formula & case & theory & remark & ΔBE(In 3d) relative to the In mean in the defect-free film [eV] \\
\hline
amorphous InGaZnO4 & In atom (neighbours O at 2.09, 2.14, 2.17, 2.32 and 2.41 Å; H at 1.90 Å; nearest metal Zn at 3.05 Å; 1.9 Å from the defect) at interstitial H (charge -1; as H on metal; nearest metals In at 1.9 Å, Zn at 2.1 Å, Ga at 2.1 Å, Zn at 2.3 Å and In at 3.1 Å) & r2SCAN ΔSCF & not checked against measurements; a learned potential made the glass; usually not the lowest form at this charge; without the cell's charged background, about 0.2 eV higher per unit of positive charge & -0.09 \\